Computed values

Crystal & Symmetry & Case & Theory & Remark & Result \\
\hline
Th$_2$NiIr intermetallic & P2$_1$/m & - & r2SCAN meta-GGA & - & shear modulus of elasticity 26 GPa; modulus of elasticity 74 GPa \\
sodium indium oxide Na$_3$InO$_3$ & P-1 & - & r2SCAN meta-GGA & - & ρ$_{calc}$ 3.64 g/cc; energy above the lowest-energy combination of other phases 58 meV/atom; cohesive energy E$_c$ 3.62 eV per atom \\
titanium vanadium oxide TiV$_2$O$_4$ & Cmmm & temperature: 300 & r2SCAN+U & without scattering by spins & maximum directional κ$_L$ at room temperature from the r2SCAN+U phonon Boltzmann transport equation 19.52 W m⁻¹ K⁻¹; directionally averaged isotopically pure lattice thermal conductivity κ$_{lat}$ at room temperature from the Boltzmann transport equation with r²SCAN+U 12.51 W m⁻¹ K⁻¹; r2SCAN+U phonon thermal conductivity in the a direction at room temperature from Boltzmann transport theory 9.68 W m⁻¹ K⁻¹; lattice contribution to the thermal conductivity along b at room temperature (Peierls–Boltzmann equation, r2SCAN with a Hubbard U correction) 8.21 W m⁻¹ K⁻¹; r²SCAN+U Boltzmann transport lattice thermal conductivity κ$_{lat}$ along [001] at room temperature 19.52 W m⁻¹ K⁻¹ \\
Rb2Li2GeO4 & P-1 & element: O, hole: whole & r2SCAN, with a whole hole & - & first-inflection energy of the oxygen K absorption edge with a full 1s core hole 531.8 eV; full-core-hole first-peak position in O 1s XAS 534.7 eV; absorption cross-section at the first O K-edge peak with a full core hole 1.146 Mb; position of the oxygen K-edge absorption maximum in the full core-hole (FCH) approximation 534.7 eV \\